DFT results

Crystal & Space group & Case & Functional & Longitudinal modulus, as AMSET was given it [GPa] \\
\hline
cadmium diarsenide (CdAs2) & I4_122, tetragonal & temperature: 900, bands: hse06, carriers: electrons, doping: 19 & strained cells' stresses (r2SCAN+rVV10) & 77 \\
AlP3Si & Pnma, orthorhombic & temperature: 600, bands: hse06, carriers: electrons, doping: 19 & strained cells' stresses (r2SCAN) & 183 \\
Co4LaSb9Sn3 & P1, triclinic & - & strained cells' stresses (r2SCAN+rVV10) & 185 \\
LiMoO2 & P-1, triclinic & - & strained cells' stresses (r2SCAN) & 304 \\
LiHg2InTe4 & I-4 & temperature: 600, bands: hse06, carriers: holes, doping: 19 & strained cells' stresses (r2SCAN) & 50 \\
HgMg13Si7 & R3, rhombohedral & temperature: 300, bands: hse06, carriers: holes, doping: 19 & strained cells' stresses (r2SCAN) & 123 \\
Au3Bi2La3Sb2 & I2_13, cubic & temperature: 900, bands: hse06, carriers: holes, doping: 19 & strained cells' stresses (r2SCAN) & 125 \\
Cu2CdSiTeSe3 & Cm & - & strained cells' stresses (r2SCAN) & 97 \\
Au3TaTe4 & P-43m, cubic & temperature: 600, bands: hse06, carriers: holes, doping: 19 & strained cells' stresses (r2SCAN+rVV10) & 56 \\
half-Heusler FeSbTa & - & temperature: 900, bands: hse06, carriers: holes, doping: 19 & strained cells' stresses (r2SCAN) & 322 \\
CsSbZn & P6_3/mmc, hexagonal & temperature: 600, bands: hse06, carriers: holes, doping: 19 & strained cells' stresses (r2SCAN+rVV10) & 55 \\
IrLiSiTi & F-43m, cubic & temperature: 900, bands: hse06, carriers: holes, doping: 19 & strained cells' stresses (r2SCAN) & 319 \\
BaCdSnP2 & R-3m & temperature: 600, bands: hse06, carriers: holes, doping: 19 & strained cells' stresses (r2SCAN+rVV10) & 98 \\
CoSbS & Pbca & temperature: 900, bands: hse06, carriers: electrons, doping: 19 & strained cells' stresses (r2SCAN) & 243 \\
Ba4In2Te2Se5 & P4/mbm & - & strained cells' stresses (r2SCAN+rVV10) & 58 \\
AsAu3Bi3La3 & R3c, rhombohedral & temperature: 900, bands: hse06, carriers: holes, doping: 19 & strained cells' stresses (r2SCAN) & 119 \\